Within r2SCAN-L, tetragonal Ta3Mo4 (I4mm, no. 107) (remark: doubtful: it includes the strain energy of another functional's geometry) is found to have a formation energy of -0.14 eV per atom.

tetragonal Sc2TaMn3 (P4/mmm, no. 123) was studied in r²SCAN (remark: doubtful), where its net magnetic moment equals 0.62 μB per atom.

Within GGA-PBEsol, rhombohedral SnSi8C (R3m, no. 160) is found to have a formation energy of 0.28 eV per atom.

Within PET-OMAD-S (machine-learned potential), rhombohedral SnGe12Si (R3m, no. 160) (remark: without LO-TO splitting) is found to have a highest zone-center phonon frequency of 376 cm⁻¹.

Within GGA-PBEsol, ScCo5 (P6/mmm) (on the lattice of YCo5) is found to have a net magnetic moment of 1.16 μB per atom.

Within PET-OMat-S (machine-learned potential), orthorhombic Ti2CrCN2 (Fmm2, no. 42) (under an applied pressure of 12 GPa) is found to have a volume of 9.1 Å³ per atom.

Within PET-OMAD-S (machine-learned potential), WZnAl2 (I-4m2) is found to have an elastic Debye temperature of 444.0 K.

Within HSE, monoclinic Cs2SnIClBr2 (Pm, no. 6) is found to have a calculated band gap of 1.12 eV.

Within r²SCAN, orthorhombic Rh3Co4Pt (Pmm2, no. 25) is found to have a density of states within about 0.2 eV of the Fermi level of 0.855 states/eV per atom, a spin polarisation near the Fermi level of -36.58 % and a largest spin moment on one atom of 2.123 μB.

Within r²SCAN, monoclinic NaMg2AlSeS3 (Cm, no. 8) (-1% (010) biaxial strain) is found to have a calculated band gap of 3.76 eV.

Within r²SCAN, CrZn3 (I4/mmm) (spins alternating (110) planes) is found to have a volume of 14.3 Å³ per atom.

Within HSE, orthorhombic MgLa3S (Pmmm, no. 47) is found to have a bulk modulus of 33 GPa.

cubic elemental rhodium (Fm-3m, no. 225) (ε_biax = +2% in the (110) plane, all other strains zero) was studied in GGA-PBEsol, where its density of states within about 0.2 eV of the Fermi level equals 1.399 states/eV per atom, its mean Fermi velocity equals 5.767 10⁵ m/s, its energy relative to the unstrained cell equals 22.99 meV/atom and its mean in-plane stress, positive in tension equals 12.82 GPa.

Within PET-OMat-S (machine-learned potential), monoclinic Ba4NiP (P2/m, no. 10) is found to have a lowest optical phonon at the zone centre (negative if imaginary) of 44.80 cm⁻¹.

CrB-type scandium monosilicide (+2% (100) biaxial strain) was studied in r²SCAN, where its longest distance from Sc to its first shell of neighbours equals 2.969 Å and its strain normal to the (100) plane equals -1.331 %.

Within OFR2, tetragonal SrMg6As2 (P4/mmm, no. 123) (under an applied pressure of 3 GPa) (remark: doubtful) is found to have a density of states within about 0.2 eV of the Fermi level of 0.415 states/eV per atom.

orthorhombic Zr3NiO (Cmcm, no. 63) (-1% (001) biaxial strain) was studied in r²SCAN, where its volume equals 15.8 Å³ per atom.

hexagonal niobium(II) sulfide (P-6m2, no. 187) (ε_biax = +2.25% in the (0001) plane, all other strains zero) was studied in HSE, where its calculated band gap equals 0.00 eV.

Within PET-OMat-S (machine-learned potential), tetragonal Hf2Co2Cu (P4/mbm, no. 127) (fixed Hf2Co2Au cell) is found to have an elastic constant C44 of 57.63 GPa, a Poisson's ratio (Hill average) of 0.363, a longitudinal speed of sound in a polycrystal of 3.886 km/s, a transverse speed of sound in a polycrystal of 1.803 km/s and an elastic Debye temperature of 240.3 K.

Within SevenNet-l3i5 (machine-learned potential), hexagonal NaGaSbH (P6_3mc, no. 186) is found to have a lowest optical phonon at the zone centre (negative if imaginary) of 26.84 cm⁻¹.

trigonal GaAlNSb (P3m1, no. 156) was studied in GGA-PBEsol, where its formation energy equals -0.15 eV per atom.

hexagonal Cr2TiW2N5 (P-6m2, no. 187) (0% unlike-species pairs, P-6m2 ordering) was studied in PET-OMat-S (machine-learned potential), where its volume equals 9.6 Å³ per atom.

rhombohedral ordered Sn0.6Si0.4 (R3m, no. 160) (-0.8% strain applied along the [11-20] axis) was studied in GGA-PBEsol, where its energy relative to the unstrained cell equals 0.482 meV/atom and its uniaxial stress, positive in tension equals -0.607 GPa.

monoclinic C7H10O5 (P2_1, no. 4) (under an applied pressure of 2 GPa) was studied in mBJ, where its calculated band gap equals 6.39 eV.